{"compound": "RuAl", "space_group": "Pm-3m", "system": "vacancy-mediated chromium diffusion, substitutional on the Al site, paired with V_Al", "method": "RPBE on r2SCAN geometries", "remark": "in the lowest pair an atom of Ru has filled the Al vacancy and left its own site empty", "magnetic moment of Cr (in the lowest state) [μB]": 1.33}